Computed values

| Crystal | Space group | Method | Remark | ΔH_mix relative to Mg₄NbO₅ (I4/m) and Mg₄NbS₅ (I4/m) [meV atom⁻¹] |
|---|---|---|---|---|
| monoclinic Mg₄NbS₃O₂ | #8 | HSE06 | doubtful: the cell and its end members may not have kept one structure | 155.1 |